formula & space group & method & remark & result \\
\hline
In₃PtPd₂Ti₃ & No. 189 & HISS & - & D(E) averaged from about 0.2 eV below to about 0.2 eV above E_F 0.238 states/eV per atom; electron spin polarization in an energy window around E_F -54.88 %; largest local spin magnetic moment μ_spin 1.041 μB \\
CoNbNO & No. 129 & HSE06 & without LO-TO splitting & highest Γ-point phonon frequency 728 cm^-1 \\
Pt₇V & No. 225 & LDA & - & D(E) averaged from about 0.2 eV below to about 0.2 eV above E_F 1.454 states/eV per atom; electron spin polarization in an energy window around E_F 27.26 %; largest local spin magnetic moment μ_spin 1.097 μB \\
MoW₄Ge₃ & No. 140 & PBEsol & - & volume 15 Å^3/atom \\